DFT results

Bi4Ni2Mg in Fmmm, orthorhombic
functional: r2SCAN+rVV10
formation energy per atom: -0.1 eV/atom

Pd2Li9O4F5 in Immm, orthorhombic
functional: HSE06
calculated min. direct gap: 4.25 eV

Mg2In5Ga in P4/mmm
functional: PBE
modulus of elasticity in shear: 7 GPa
Young's modulus (Y): 21 GPa

InAl2Cl5F2 in C2/m
functional: r2SCAN+rVV10
calculated density: 3.21 g cm⁻³
energy relative to competing phases: 53 meV/atom
E_coh: 4.05 eV/atom